First-principles data

ωB97M-V//PBE0-D3(BJ) run on the gas-phase reaction SnH3(nPr) → SnH3 + nPr finished: bond strength as the dissociation enthalpy at T = 298 K = 270.9 kJ/mol, Gibbs free energy change of the reaction at 298 K and 1 bar = 219 kJ/mol, Gibbs free energy change of the reaction at 500 K and 1 bar = 183 kJ/mol, Gibbs free energy change of the reaction at 700 K and 1 bar = 148 kJ/mol
PBE0-D3(BJ) run on gas-phase reaction ZrCl4(NCMe) → ZrCl4 + MeCN, NCMe: acetonitrile (remark: not checked against measurements) finished: bond strength as the dissociation enthalpy at T = 298 K = 65.6 kJ/mol, molar reaction entropy Δ_rS_m at 298 K and 1 bar = 133 J/(mol K)
CCSD(T)//PBE0-D3(BJ) run on gas-phase reaction NbCl4(OH) → NbCl4 + OH (remark: not checked against measurements) finished: bond strength as the dissociation enthalpy at T = 298 K = 343.9 kJ/mol
ωB97M(2)//PBE0-D3(BJ) run on gas-phase reaction LaEtCl2 → LaCl2 + Et (remark: not checked against measurements) finished: bond strength as the dissociation enthalpy at T = 298 K = 269.4 kJ/mol
r²SCAN-D4//PBE0-D3(BJ) run on gas-phase reaction TeHI → TeH + I (remark: spin-orbit coupling is treated only roughly) finished: bond strength as the dissociation enthalpy at T = 298 K = 155.5 kJ/mol
ωB97M(2)//PBE0-D3(BJ) run on gas-phase reaction Zn(OAc)2 → Zn(OAc) + OAc (remark: not checked against measurements) finished: bond strength as the dissociation enthalpy at T = 298 K = 438.4 kJ/mol
ωB97M-V//PBE0-D3(BJ) run on gas-phase reaction GeH3(OMe) → GeH2(OMe) + H finished: bond strength as the dissociation enthalpy at T = 298 K = 343.0 kJ/mol, Gibbs free energy change of the reaction at 298 K and 1 bar = 306 kJ/mol, Gibbs free energy change of the reaction at 500 K and 1 bar = 281 kJ/mol, Gibbs free energy change of the reaction at 700 K and 1 bar = 255 kJ/mol
ωB97M(2)//PBE0-D3(BJ) run on the gas-phase reaction CaBr2 → CaBr + Br (remark: not checked against measurements) finished: bond strength as the dissociation enthalpy at T = 298 K = 415.2 kJ/mol
CCSD(T)//PBE0-D3(BJ) run on gas-phase reaction GaMe3(AsH3) → GaMe3 + AsH3 finished: bond strength as the dissociation enthalpy at T = 298 K = 22.9 kJ/mol
r²SCAN-D4//PBE0-D3(BJ) run on gas-phase reaction Cr(CO)5(SMe2) → Cr(CO)4(SMe2) + CO (remark: this method missed its lab check) finished: bond strength as the dissociation enthalpy at T = 298 K = 168.1 kJ/mol
CCSD(T)//PBE0-D3(BJ) run on the gas-phase reaction Ba(acnac)2 → Ba(acnac) + acnac, acnac: 4-methylamino-3-penten-2-onato (remark: not checked against measurements) finished: bond strength as the dissociation enthalpy at T = 298 K = 419.1 kJ/mol
ωB97M(2)//PBE0-D3(BJ) run on the gas-phase reaction GaCpCl2 → GaCl2 + Cp (remark: not checked against measurements) finished: bond strength as the dissociation enthalpy at T = 298 K = 267.5 kJ/mol
PBE0-D3(BJ) run on gas-phase reaction Ru(CO)4(PEt3) → Ru(CO)4 + PEt3 (remark: this method missed its lab check) finished: bond strength as the dissociation enthalpy at T = 298 K = 208.7 kJ/mol, molar reaction entropy Δ_rS_m at 298 K and 1 bar = 192 J/(mol K)
ωB97M-V//PBE0-D3(BJ) run on gas-phase reaction GeMe3(OSiH3) → GeMe2(OSiH3) + Me finished: bond strength as the dissociation enthalpy at T = 298 K = 337.7 kJ/mol, Gibbs free energy change of the reaction at 298 K and 1 bar = 289 kJ/mol, Gibbs free energy change of the reaction at 500 K and 1 bar = 256 kJ/mol, Gibbs free energy change of the reaction at 700 K and 1 bar = 223 kJ/mol
CCSD(T)//PBE0-D3(BJ) run on gas-phase reaction SnF3 → SnF2 + F finished: bond strength as the dissociation enthalpy at T = 298 K = 240.9 kJ/mol
r²SCAN-D4//PBE0-D3(BJ) run on gas-phase reaction In(triaz)3 → In(triaz)2 + triaz, triaz: 1,3-diisopropyltriazenido (remark: not checked against measurements) finished: bond strength as the dissociation enthalpy at T = 298 K = 297.0 kJ/mol
ωB97M(2)//PBE0-D3(BJ) run on the gas-phase reaction ReCp(vtms)(CO)2 → ReCp(vtms)(CO) + CO, vtms: vinyltrimethylsilane (remark: not checked against measurements) finished: bond strength as the dissociation enthalpy at T = 298 K = 209.6 kJ/mol
CCSD(T)//PBE0-D3(BJ) run on gas-phase reaction NbF2 → NbF + F (remark: not checked against measurements) finished: bond strength as the dissociation enthalpy at T = 298 K = 652.1 kJ/mol
ωB97M(2)//PBE0-D3(BJ) run on gas-phase reaction TaCl4(OSiH3) → TaCl4 + OSiH3 (remark: not checked against measurements) finished: bond strength as the dissociation enthalpy at T = 298 K = 456.6 kJ/mol
PBE0-D3(BJ) run on gas-phase reaction MgCp(OH) → MgCp + OH (remark: not checked against measurements) finished: bond strength as the dissociation enthalpy at T = 298 K = 430.9 kJ/mol, molar reaction entropy Δ_rS_m at 298 K and 1 bar = 119 J/(mol K)
PBE0-D3(BJ) run on the gas-phase reaction BCl(OH)2 → BCl(OH) + OH (remark: not checked against measurements) finished: bond strength as the dissociation enthalpy at T = 298 K = 597.8 kJ/mol, molar reaction entropy Δ_rS_m at 298 K and 1 bar = 169 J/(mol K)
PBE0-D3(BJ) run on the gas-phase reaction BCl2(NHiPr) → BCl2 + NHiPr (remark: not checked against measurements) finished: bond strength as the dissociation enthalpy at T = 298 K = 535.8 kJ/mol, molar reaction entropy Δ_rS_m at 298 K and 1 bar = 195 J/(mol K)
ωB97M(2)//PBE0-D3(BJ) run on gas-phase reaction SiH3(OAc) → SiH3 + OAc (remark: not checked against measurements) finished: bond strength as the dissociation enthalpy at T = 298 K = 479.5 kJ/mol
ωB97M-V//PBE0-D3(BJ) run on gas-phase reaction TaEtCl4 → TaEtCl3 + Cl finished: bond strength as the dissociation enthalpy at T = 298 K = 367.3 kJ/mol, Gibbs free energy change of the reaction at 298 K and 1 bar = 323 kJ/mol, Gibbs free energy change of the reaction at 500 K and 1 bar = 293 kJ/mol, Gibbs free energy change of the reaction at 700 K and 1 bar = 264 kJ/mol
ωB97M-V//PBE0-D3(BJ) run on the gas-phase reaction Sn(iBu)4 → Sn(iBu)3 + iBu finished: bond strength as the dissociation enthalpy at T = 298 K = 285.5 kJ/mol, Gibbs free energy change of the reaction at 298 K and 1 bar = 222 kJ/mol, Gibbs free energy change of the reaction at 500 K and 1 bar = 177 kJ/mol, Gibbs free energy change of the reaction at 700 K and 1 bar = 131 kJ/mol
ωB97M(2)//PBE0-D3(BJ) run on the gas-phase reaction Zr(OMe)4(NMe3) → Zr(OMe)4 + NMe3 (remark: not checked against measurements) finished: bond strength as the dissociation enthalpy at T = 298 K = 72.2 kJ/mol
r²SCAN-D4//PBE0-D3(BJ) run on gas-phase reaction HfCl3(OH) → HfCl3 + OH (remark: not checked against measurements) finished: bond strength as the dissociation enthalpy at T = 298 K = 544.2 kJ/mol
CCSD(T)//PBE0-D3(BJ) run on the gas-phase reaction Ti(CF3)(NMe2)3 → Ti(NMe2)3 + CF3 finished: bond strength as the dissociation enthalpy at T = 298 K = 320.0 kJ/mol
r²SCAN-D4//PBE0-D3(BJ) run on gas-phase reaction SiH3(OEt) → SiH3 + OEt (remark: not checked against measurements) finished: bond strength as the dissociation enthalpy at T = 298 K = 423.4 kJ/mol
ωB97M(2)//PBE0-D3(BJ) run on the gas-phase reaction TiCl → Ti + Cl (remark: a ground state's spin is unsure) finished: bond strength as the dissociation enthalpy at T = 298 K = 416.5 kJ/mol
ωB97M-V//PBE0-D3(BJ) run on gas-phase reaction Bi(NEt2)3 → Bi(NEt2)2 + NEt2 (remark: not checked against measurements) finished: bond strength as the dissociation enthalpy at T = 298 K = 182.3 kJ/mol, Gibbs free energy change of the reaction at 298 K and 1 bar = 118 kJ/mol, Gibbs free energy change of the reaction at 500 K and 1 bar = 75 kJ/mol, Gibbs free energy change of the reaction at 700 K and 1 bar = 32 kJ/mol
r²SCAN-D4//PBE0-D3(BJ) run on gas-phase reaction As(OtBu)3 → As(OtBu)2 + OtBu (remark: not checked against measurements) finished: bond strength as the dissociation enthalpy at T = 298 K = 302.3 kJ/mol